First-principles data

Q: What does r2SCAN ΔSCF on r2SCAN+rVV10 geometries give for a surface Al atom (bonded to 3 O, and to O of the adsorbate; 0.5 Å above the adsorbate-free surface's top heavy atom) beside intact adsorbed HCHO on bare α-Al2O3(0001) (coverage 0.73 per nm²) (remark: its calibration, in a metal, may not carry over)?
A: The EB(Al 2p3/2) (adsorbate-free surface E_vac = 0, calibrated to one experimental line) is 78.51 eV.

Task: estimate the HSE06 ΔSCF on r2SCAN+rVV10 geometries result for an Al atom (in C2H6Al; bonded to 2 C, and to O of the surface) of reacted AlMe3 (split into C2H7AlO (with OH from the slab, with no bond to the surface) and CH3 (on Si)) on Si0.5Ge0.5(100) with every Si–Ge dimer saturated by OH (on Si) and H (on Ge), adjacent dimers in a row oppositely oriented (coverage 0.82 per nm²) (remark: its lab check passed, but had no case like this; one random arrangement of the alloy; its calibration, in a metal, may not carry over; other products may be lower).
Answer: EB(Al 2p3/2) (adsorbate-free surface E_vac = 0, calibrated to one experimental line) 77.82 eV

Q: What does r2SCAN ΔSCF on r2SCAN+rVV10 geometries give for a surface Al atom (bonded to F and 3 N; 1.7 Å below the adsorbate-free surface's top heavy atom) beside intact adsorbed BCl3 on AlN(0001) with 0.75 F per top-layer Al atom (coverage 1.00 per nm²) (remark: its lab check passed, but had no case like this; the slab has an unscreened polarization field; the slab's own field lowers the top's lines by roughly 0.55 eV against the substrate's; its calibration, in a metal, may not carry over; a bond of the surface opens)?
A: The EB(Al 2p3/2) (adsorbate-free surface E_vac = 0, calibrated to one experimental line) is 79.71 eV.

Task: estimate the PBEsol ΔSCF on r2SCAN+rVV10 geometries result for an Al atom (in C3H8AlO2; bonded to 2 O, and to 2 O of the surface) of the adsorbed product of the step O-AlMe(OiPr)* + H2O → O-Al(OH)(OiPr)* + CH4 (earlier: AlMe2(OiPr) monomer binds at O-H and loses Me as CH4) on amorphous Ta2O5 with 4.7 OH groups/nm² (coverage 0.79 per nm²) (remark: its lab check passed, but had no case like this; one small patch, and a learned potential made the glass; the surface is metastable, as it has a lower form; its calibration, in a metal, may not carry over; the product may have lower forms).
Answer: EB(Al 2p3/2) (adsorbate-free surface E_vac = 0, calibrated to one experimental line) 78.37 eV